DFT results

Ba2SnOS3 [P21/m, #11]
functional: r²SCAN+rVV10
volume: 28.0 Å³/atom

RbIn2NbSe6 [P1]
functional: HSE06 hybrid DFT
calculated least direct gap: 2.10 eV